Calculated properties

When triclinic CH7F5N6O2S (P-1, triclinic) (at 2 GPa) is calculated with CHGNet 0.3.0+D3(BJ) (machine-learned potential) (remark: doubtful: it relaxed to a cell whose proportions differ from the given one's by over 8%; without LO-TO splitting), the top optical phonon is 3549 cm-1.
When a two-dimensional (2D) nanosheet of B2NP (on the lattice of B2NAs) is calculated with SevenNet-0 (machine-learned potential), the lowest optical phonon at the zone centre (negative if imaginary) is -174.5 cm⁻¹.
When In3S4 (Cmmm) (-2% uniaxial strain along [010]) is calculated with DFT-HSE06, the density of states within about 0.2 eV of the Fermi level is 0.118 states/eV per atom.
We ran DFT-HSE06 on monoclinic K2BaPb2Te4 (C2/m, monoclinic) and found that its calculated smallest direct gap is 1.165 eV.